Simulation summary

We ran LDA on MgIn2Se4 (P-42m) (remark: doubtful: it includes the strain energy of another functional's geometry) and found that its ΔEf is -0.7 eV per atom.

We ran r2SCAN on C₄Ti₄Zr (I4/m, tetragonal) and found that its ΔEf is -1.0 eV per atom.

We ran SCAN+rVV10 on LaTiZr₆ (P-6m2, hexagonal) (remark: doubtful: it includes the strain energy of another functional's geometry) and found that its ΔEf is 0.1 eV per atom.

We ran optB86b-vdW on V7Ir (I4/mmm) (remark: doubtful: it includes the strain energy of another functional's geometry) and found that its ΔEf is -0.3 eV per atom.

We ran WC on BiLaLuP (R3m, rhombohedral) (remark: doubtful: it includes the strain energy of another functional's geometry) and found that its ΔEf is -1.2 eV per atom.

When AsSbSc₂ (Fd-3m, cubic) is calculated with SevenNet-l3i5 (machine-learned potential), the ΔEf is -1.1 eV per atom.

We ran r2SCAN on Ba₂Cu₃P₃ (Immm, orthorhombic) and found that its ΔEf is -0.6 eV per atom.

When CaPbSn₄ (Immm, orthorhombic) is calculated with PET-OMat-S (machine-learned potential), the ΔEf is -0.2 eV per atom.

We ran TM on B₄MgSi (Cmmm, orthorhombic) (remark: doubtful: it includes the strain energy of another functional's geometry) and found that its ΔEf is 0.1 eV per atom.

We ran PET-OMat-S (machine-learned potential) on Cu₂Se₃ (R-3m, rhombohedral) (remark: doubtful: it includes the strain energy of another functional's geometry) and found that its ΔEf is 0.0 eV per atom.

We ran SCAN+rVV10 on Au₃Cu₂Sn (Cmmm, orthorhombic) (remark: doubtful: it includes the strain energy of another functional's geometry) and found that its ΔEf is 0.0 eV per atom.

We ran PBEsol on PbHg4S3Te2 (I4/mmm) and found that its ΔEf is -0.1 eV per atom.

We ran r2SCAN+rVV10 on As₂Sn₂Te₅ (P3m1, trigonal) (ordered, space group P3m1, 21% unlike pairs) and found that its ΔEf is -0.1 eV per atom.

We ran r2SCAN on CrPt5 (P4/mmm) (remark: doubtful) and found that its ΔEf is -0.1 eV per atom.

We ran HSE06 on Pt2Ni (P-3m1) (remark: doubtful: it includes the strain energy of another functional's geometry) and found that its ΔEf is -0.4 eV per atom.

When Bi8Te3 (R-3m) is calculated with mBEEF, the ΔEf is -0.1 eV per atom.

We ran PBEsol on HfO₅W (Cm, monoclinic) and found that its ΔEf is -2.7 eV per atom.

We ran r2SCAN on Br₂H₄Pb₃ (P-3m1, trigonal) and found that its ΔEf is -0.1 eV per atom.

When Pb4Ge3Sn (Cmm2) is calculated with MACE-MPA-0 (machine-learned potential) (remark: doubtful: it relaxed to a cell whose proportions differ from the given one's by over 8%), the ΔEf is 0.2 eV per atom.

When CdMg₂Te₄Zn (Cm, monoclinic) is calculated with r2SCAN (remark: doubtful: it includes the strain energy of another functional's geometry), the ΔEf is -0.8 eV per atom.

We ran HSE06 on YHfSb (P4/nmm) (remark: doubtful: it includes the strain energy of another functional's geometry) and found that its ΔEf is -0.9 eV per atom.

We ran PET-OMat-S (machine-learned potential) on C₂Hf₃In₂Zr (P-3m1, trigonal) (ordered, space group P-3m1, 17% unlike pairs) and found that its ΔEf is -0.7 eV per atom.

When Ag₃HfS₄Tl (P-43m, cubic) is calculated with BEEF-vdW, the ΔEf is -0.7 eV per atom.

We ran r2SCAN on La₂NiPt (Pmc2₁, orthorhombic) and found that its ΔEf is -0.8 eV per atom.

We ran LDA on NbS₂Se₂W (P-3m1, trigonal) and found that its ΔEf is -0.9 eV per atom.

When Cr₃Ir (Immm, orthorhombic) is calculated with PBEsol, the ΔEf is 0.0 eV per atom.

We ran PET-MAD-S 1.6+D3(BJ) (machine-learned potential) on C6H4ClN3 (P-1) and found that its ΔEf is 0.0 eV per atom.

We ran LDA on CdIP (Cmcm, orthorhombic) (remark: doubtful: it includes the strain energy of another functional's geometry) and found that its ΔEf is -0.4 eV per atom.

We ran PET-MAD-S 1.6 (machine-learned potential) on Ag₂Ca₃Ir₂N₂Sr (Pmma, orthorhombic) and found that its ΔEf is -0.6 eV per atom.

When CaPtRhSi₂ (I-4m2, tetragonal) is calculated with r2SCAN, the ΔEf is -1.0 eV per atom.

When CaCu₄P₂ (P4₂/mnm, tetragonal) is calculated with PBEsol, the ΔEf is -0.5 eV per atom.

We ran RPA@PBEsol on AlCo₄Mn₂Sn (R-3m, rhombohedral) (remark: doubtful: it includes the strain energy of another functional's geometry) and found that its ΔEf is -0.2 eV per atom.